Calculated properties

polar orthorhombic HfO2 [Pca2_1], tantalum substitutional on hafnium, charge 0, spin 1/2, about C1 symmetry, nucleus: O with 1 Ta at 2.02 Å and 2 Hf at 2.13 to 2.15 Å, 2.02 Å from the atom with the most spin | HSE06 hybrid DFT (remark: the electron may be partly the host's own) | ¹⁷O A-tensor eigenvalue of smallest magnitude: -3.25 MHz | ¹⁷O principal hyperfine coupling constant (middle by magnitude): 5.65 MHz | largest-magnitude principal value of the ¹⁷O hyperfine tensor: 7.22 MHz | core spin-polarisation contribution to A_iso(¹⁷O): 0.77 MHz
α-cristobalite SiO2(101) with 4.9 single silanols per nm², Se atom (in C5H14OSbSeSi; bonded to Si and Sb) of the adsorbed product of the step O-Sb(OEt)2* + Se(SiMe3)2 → O-Sb(OEt)(Se(SiMe3))* + SiMe3(OEt) (earlier: Sb(OEt)3 binds at O-H and loses OEt as EtOH), coverage 0.61 per nm² | r2SCAN on r2SCAN+rVV10 geometries (remark: the product may have lower forms; less sure, as electrons probably drifted into a level that the hole pulls down) | Q_Bader of Se (final state, incl. core-hole charge): -0.53 e | adsorbate Bader electron gain in the core-hole state (overstates charge transfer): 0.12